First-principles data

- ordered Mg0.5Zn0.5Pd (P4/mmm): GGA-PBEsol intrinsic (phonon-limited) resistivity along the easy transport direction at 300 K 2.98 μΩ·cm, resistivity anisotropy ρ_max/ρ_min 1.60, phonon contribution to the electrical resistivity at 77 K (Ziman formula) 0.71 μΩ·cm, phonon-limited (1/ρ)(dρ/dT) at T = 300 K 0.36 % per K, Drude scattering time τ at 300 K 26.4 fs, plasma frequency (PBEsol) 6.82 eV
- L21 Cu2HfAl: GGA-PBEsol intrinsic (phonon-limited) resistivity along the easy transport direction at 300 K 13.37 μΩ·cm, resistivity anisotropy ρ_max/ρ_min 1.00, phonon contribution to the electrical resistivity at 77 K (Ziman formula) 2.53 μΩ·cm, phonon-limited (1/ρ)(dρ/dT) at T = 300 K 0.35 % per K, Drude scattering time τ at 300 K 11.3 fs, plasma frequency (PBEsol) 5.70 eV
- NiAgSn2 (P-3m1): GGA-PBEsol intrinsic (phonon-limited) resistivity along the easy transport direction at 300 K 7.15 μΩ·cm, resistivity anisotropy ρ_max/ρ_min 2.38, phonon contribution to the electrical resistivity at 77 K (Ziman formula) 1.69 μΩ·cm, phonon-limited (1/ρ)(dρ/dT) at T = 300 K 0.35 % per K, Drude scattering time τ at 300 K 13.4 fs, plasma frequency (PBEsol) 6.42 eV
- ZrZnGa2 (P4/mmm): GGA-PBEsol intrinsic (phonon-limited) resistivity along the easy transport direction at 300 K 8.90 μΩ·cm, resistivity anisotropy ρ_max/ρ_min 1.60, phonon contribution to the electrical resistivity at 77 K (Ziman formula) 1.49 μΩ·cm, phonon-limited (1/ρ)(dρ/dT) at T = 300 K 0.365 % per K, Drude scattering time τ at 300 K 16.0 fs, plasma frequency (PBEsol) 5.49 eV
- ScHfZr2 (P-6m2): GGA-PBEsol intrinsic (phonon-limited) resistivity along the easy transport direction at 300 K 58.15 μΩ·cm, resistivity anisotropy ρ_max/ρ_min 2.01, phonon contribution to the electrical resistivity at 77 K (Ziman formula) 11.85 μΩ·cm, phonon-limited (1/ρ)(dρ/dT) at T = 300 K 0.36 % per K, Drude scattering time τ at 300 K 8.0 fs, plasma frequency (PBEsol) 2.96 eV
- Ti3ZnB4 (Pmmm): GGA-PBEsol intrinsic (phonon-limited) resistivity along the easy transport direction at 300 K 12.11 μΩ·cm, resistivity anisotropy ρ_max/ρ_min 2.49, phonon contribution to the electrical resistivity at 77 K (Ziman formula) 0.89 μΩ·cm, phonon-limited (1/ρ)(dρ/dT) at T = 300 K 0.505 % per K, Drude scattering time τ at 300 K 39.4 fs, plasma frequency (PBEsol) 2.75 eV
- Nb2Te (P4/nmm): r²SCAN intrinsic (phonon-limited) resistivity along the easy transport direction at 300 K 132.34 μΩ·cm, resistivity anisotropy ρ_max/ρ_min 3.99, r2SCAN electron-phonon resistivity at 77 K in the Ziman approximation 31.79 μΩ·cm, phonon-limited (1/ρ)(dρ/dT) at T = 300 K from r2SCAN 0.35 % per K, Drude relaxation time at 300 K (r2SCAN) 5.0 fs, r2SCAN plasma frequency 2.35 eV
- Li4Pt3AuH4 (P4/mmm): r²SCAN intrinsic (phonon-limited) resistivity along the easy transport direction at 300 K 2.41 μΩ·cm, resistivity anisotropy ρ_max/ρ_min 2.26, r2SCAN electron-phonon resistivity at 77 K in the Ziman approximation 0.50 μΩ·cm, phonon-limited (1/ρ)(dρ/dT) at T = 300 K from r2SCAN 0.555 % per K, Drude relaxation time at 300 K (r2SCAN) 22.8 fs, r2SCAN plasma frequency 7.48 eV
- TcRh (R-3m): GGA-PBEsol intrinsic (phonon-limited) resistivity along the easy transport direction at 300 K 10.43 μΩ·cm, resistivity anisotropy ρ_max/ρ_min 1.38, phonon contribution to the electrical resistivity at 77 K (Ziman formula) 1.60 μΩ·cm, phonon-limited (1/ρ)(dρ/dT) at T = 300 K 0.366 % per K, Drude scattering time τ at 300 K 4.9 fs, plasma frequency (PBEsol) 9.35 eV
- ScBeC (P63/mmc): GGA-PBEsol intrinsic (phonon-limited) resistivity along the easy transport direction at 300 K 11.97 μΩ·cm, resistivity anisotropy ρ_max/ρ_min 1.10, phonon contribution to the electrical resistivity at 77 K (Ziman formula) 0.50 μΩ·cm, phonon-limited (1/ρ)(dρ/dT) at T = 300 K 0.50 % per K, Drude scattering time τ at 300 K 16.2 fs, plasma frequency (PBEsol) 4.95 eV
- titanium phosphide (TiP) (P63/mmc): r²SCAN intrinsic (phonon-limited) resistivity along the easy transport direction at 300 K 24.81 μΩ·cm
- TiVGaC (P-6m2): GGA-PBEsol intrinsic (phonon-limited) resistivity along the easy transport direction at 300 K 30.46 μΩ·cm, resistivity anisotropy ρ_max/ρ_min 1.80, phonon contribution to the electrical resistivity at 77 K (Ziman formula) 3.76 μΩ·cm, phonon-limited (1/ρ)(dρ/dT) at T = 300 K 0.41 % per K, Drude scattering time τ at 300 K 16.4 fs, plasma frequency (PBEsol) 2.89 eV
- B2 CaCd: GGA-PBEsol intrinsic (phonon-limited) resistivity along the easy transport direction at 300 K 11.08 μΩ·cm, resistivity anisotropy ρ_max/ρ_min 1.00, electrical resistivity of a square nanowire 8 nm wide at 300 K 18.3 μΩ·cm
- Pd4AgCdP (P4/mmm): GGA-PBEsol intrinsic (phonon-limited) resistivity along the easy transport direction at 300 K 9.56 μΩ·cm, resistivity anisotropy ρ_max/ρ_min 1.31, phonon contribution to the electrical resistivity at 77 K (Ziman formula) 1.89 μΩ·cm, phonon-limited (1/ρ)(dρ/dT) at T = 300 K 0.36 % per K, Drude scattering time τ at 300 K 27.5 fs, plasma frequency (PBEsol) 3.96 eV
- BaIr2P2 (I4/mmm): GGA-PBEsol intrinsic (phonon-limited) resistivity along the easy transport direction at 300 K 34.58 μΩ·cm, resistivity anisotropy ρ_max/ρ_min 1.05, phonon contribution to the electrical resistivity at 77 K (Ziman formula) 5.95 μΩ·cm, phonon-limited (1/ρ)(dρ/dT) at T = 300 K 0.37 % per K, Drude scattering time τ at 300 K 7.2 fs, plasma frequency (PBEsol) 4.36 eV
- rock-salt scandium arsenide (Fm-3m): GGA-PBEsol intrinsic (phonon-limited) resistivity along the easy transport direction at 300 K 14.20 μΩ·cm, resistivity anisotropy ρ_max/ρ_min 1.00, phonon contribution to the electrical resistivity at 77 K (Ziman formula) 1.40 μΩ·cm, phonon-limited (1/ρ)(dρ/dT) at T = 300 K 0.39 % per K, Drude scattering time τ at 300 K 35.0 fs, plasma frequency (PBEsol) 3.14 eV
- ordered ThSb0.5As0.5 (R-3m): GGA-PBEsol intrinsic (phonon-limited) resistivity along the easy transport direction at 300 K 21.18 μΩ·cm, resistivity anisotropy ρ_max/ρ_min 2.24, phonon contribution to the electrical resistivity at 77 K (Ziman formula) 5.14 μΩ·cm, phonon-limited (1/ρ)(dρ/dT) at T = 300 K 0.35 % per K, Drude scattering time τ at 300 K 17.5 fs, plasma frequency (PBEsol) 3.28 eV
- gamma-TiCu (P4/nmm): r²SCAN intrinsic (phonon-limited) resistivity along the easy transport direction at 300 K 16.35 μΩ·cm, resistivity anisotropy ρ_max/ρ_min 1.56, r2SCAN electron-phonon resistivity at 77 K in the Ziman approximation 2.31 μΩ·cm, phonon-limited (1/ρ)(dρ/dT) at T = 300 K from r2SCAN 0.38 % per K, Drude relaxation time at 300 K (r2SCAN) 14.1 fs, r2SCAN plasma frequency 4.32 eV
- ZrGeAs (P4/nmm): GGA-PBEsol intrinsic (phonon-limited) resistivity along the easy transport direction at 300 K 13.70 μΩ·cm, resistivity anisotropy ρ_max/ρ_min 5.82, phonon contribution to the electrical resistivity at 77 K (Ziman formula) 2.67 μΩ·cm, phonon-limited (1/ρ)(dρ/dT) at T = 300 K 0.37 % per K, Drude scattering time τ at 300 K 10.3 fs, plasma frequency (PBEsol) 5.00 eV
- AlB2-type zirconium diboride (P6/mmm): GGA-PBEsol intrinsic (phonon-limited) resistivity along the easy transport direction at 300 K 4.50 μΩ·cm, resistivity anisotropy ρ_max/ρ_min 1.26, electrical resistivity of a square nanowire 8 nm wide at 300 K 28.1 μΩ·cm
- Y2Al2I (P63/mmc): GGA-PBEsol intrinsic (phonon-limited) resistivity along the easy transport direction at 300 K 20.67 μΩ·cm, resistivity anisotropy ρ_max/ρ_min 5.76, phonon contribution to the electrical resistivity at 77 K (Ziman formula) 4.89 μΩ·cm, phonon-limited (1/ρ)(dρ/dT) at T = 300 K 0.359 % per K, Drude scattering time τ at 300 K 16.9 fs, plasma frequency (PBEsol) 3.19 eV
- CaNiPdP2 (I-4m2): r²SCAN intrinsic (phonon-limited) resistivity along the easy transport direction at 300 K 12.12 μΩ·cm, resistivity anisotropy ρ_max/ρ_min 2.35, r2SCAN electron-phonon resistivity at 77 K in the Ziman approximation 3.17 μΩ·cm, phonon-limited (1/ρ)(dρ/dT) at T = 300 K from r2SCAN 0.37 % per K, Drude relaxation time at 300 K (r2SCAN) 10.8 fs, r2SCAN plasma frequency 4.80 eV
- SrCaN (R3m): r²SCAN intrinsic (phonon-limited) resistivity along the easy transport direction at 300 K 6.71 μΩ·cm, resistivity anisotropy ρ_max/ρ_min 18.09, r2SCAN electron-phonon resistivity at 77 K in the Ziman approximation 1.12 μΩ·cm, phonon-limited (1/ρ)(dρ/dT) at T = 300 K from r2SCAN 0.40 % per K, Drude relaxation time at 300 K (r2SCAN) 67.8 fs, r2SCAN plasma frequency 2.71 eV
- SrPd2Ag3 (P6/mmm): GGA-PBEsol intrinsic (phonon-limited) resistivity along the easy transport direction at 300 K 6.22 μΩ·cm, resistivity anisotropy ρ_max/ρ_min 1.18, phonon contribution to the electrical resistivity at 77 K (Ziman formula) 1.43 μΩ·cm, phonon-limited (1/ρ)(dρ/dT) at T = 300 K 0.345 % per K, Drude scattering time τ at 300 K 26.6 fs, plasma frequency (PBEsol) 5.15 eV